Simulation summary

Compound  Symmetry  Method  Conduction-band effective mass [mₑ]
BiO5RbSr2  Immm, #71  LAK  0.57